First-principles data

Q: What does DFT-PBEsol give for BeHgSiSe4 (I-4)?
A: The second-order elastic constant C13 is 37.15 GPa, the second-order elastic constant C33 is 66.66 GPa, the second-order elastic constant C44 is 34.47 GPa, the polycrystalline Poisson's ratio ν (Hill average) is 0.268, the longitudinal wave speed cL in a polycrystal is 3.694 km/s and the aggregate shear-wave velocity VS is 2.080 km/s.

Task: estimate the DFT (r2SCAN) result for Co4PdCu (P-6).
Answer: second-order elastic constant C13 121.2 GPa, second-order elastic constant C33 351.6 GPa, second-order elastic constant C44 66.84 GPa, highest spin moment of any atom 2.022 μB, orbital magnetic moment μL of the most magnetic species 0.086 μB and polycrystalline Poisson's ratio ν (Hill average) 0.373

Task: estimate the DFT (r2SCAN) result for Na2HCl (P4/mmm, tetragonal).
Answer: second-order elastic constant C13 9.89 GPa, second-order elastic constant C33 56.38 GPa, second-order elastic constant C44 14.34 GPa, polycrystalline Poisson's ratio ν (Hill average) 0.219, longitudinal wave speed cL in a polycrystal 5.293 km/s and aggregate shear-wave velocity VS 3.176 km/s

Task: estimate the DFT (LDA) result for LaCoSn (P4/nmm, tetragonal).
Answer: second-order elastic constant C13 44.51 GPa, second-order elastic constant C33 115.3 GPa, second-order elastic constant C44 5.27 GPa, highest spin moment of any atom 0.561 μB, magneto-crystalline anisotropy energy per atom (positive values indicate an easy axis) 0.012 meV/atom and magnetocrystalline anisotropy constant K (K > 0 for an easy axis) 0.087 MJ/m³

Task: estimate the rVV10 result for WVS2Se2 (P-6m2, hexagonal).
Answer: second-order elastic constant C13 15.25 GPa, second-order elastic constant C33 53.64 GPa, second-order elastic constant C44 12.35 GPa, highest spin moment of any atom 0.745 μB and polycrystalline Poisson's ratio ν (Hill average) 0.249

Task: estimate the DFT (r2SCAN) result for MgPb3Sn2Te6 (P3m1, trigonal).
Answer: second-order elastic constant C13 32.35 GPa, second-order elastic constant C33 68.31 GPa, second-order elastic constant C44 35.30 GPa, polycrystalline Poisson's ratio ν (Hill average) 0.260, longitudinal wave speed cL in a polycrystal 3.330 km/s and aggregate shear-wave velocity VS 1.897 km/s

Task: estimate the DFT-PBEsol result for ScS (P63/mmc, hexagonal).
Answer: second-order elastic constant C13 81.71 GPa, second-order elastic constant C33 209.8 GPa, second-order elastic constant C44 93.77 GPa, polycrystalline Poisson's ratio ν (Hill average) 0.238, longitudinal wave speed cL in a polycrystal 7.415 km/s and aggregate shear-wave velocity VS 4.347 km/s

Q: What does DFT (r2SCAN) give for Ac2SeH4 (R-3m, rhombohedral)?
A: The second-order elastic constant C13 is 27.87 GPa, the second-order elastic constant C33 is 120.6 GPa, the second-order elastic constant C44 is 29.50 GPa, the polycrystalline Poisson's ratio ν (Hill average) is 0.242, the longitudinal wave speed cL in a polycrystal is 4.012 km/s and the aggregate shear-wave velocity VS is 2.340 km/s.

Q: What does DFT-PBEsol give for AuCu2Al (P4/mmm) (on the lattice of PdCu2Al)?
A: The second-order elastic constant C13 is 164.6 GPa, the second-order elastic constant C33 is 251.8 GPa, the second-order elastic constant C44 is 84.85 GPa and the polycrystalline Poisson's ratio ν (Hill average) is 0.373.

Q: What does DFT-PBEsol give for CrFe5Al2 (I4/mmm, tetragonal)?
A: The second-order elastic constant C13 is 178.0 GPa, the second-order elastic constant C33 is 316.1 GPa, the second-order elastic constant C44 is 154.6 GPa, the highest spin moment of any atom is 2.243 μB, the magneto-crystalline anisotropy energy per atom (positive values indicate an easy axis) is -0.002 meV/atom and the magnetocrystalline anisotropy constant K (K > 0 for an easy axis) is -0.024 MJ/m³.

Task: estimate the DFT (r2SCAN) result for Ru4Ni5 (I4/mmm) (on the lattice of Ru4Ir5).
Answer: second-order elastic constant C13 42.43 GPa, second-order elastic constant C33 136.6 GPa, second-order elastic constant C44 90.05 GPa, highest spin moment of any atom 0.891 μB, polycrystalline Poisson's ratio ν (Hill average) 0.181 and longitudinal wave speed cL in a polycrystal 4.342 km/s

Task: estimate the DFT-PBEsol result for MnTaNb (P3m1) (on the lattice of TiTaNb).
Answer: second-order elastic constant C13 104.5 GPa, second-order elastic constant C33 192.6 GPa, second-order elastic constant C44 64.99 GPa, polycrystalline Poisson's ratio ν (Hill average) 0.336, longitudinal wave speed cL in a polycrystal 4.179 km/s and aggregate shear-wave velocity VS 2.078 km/s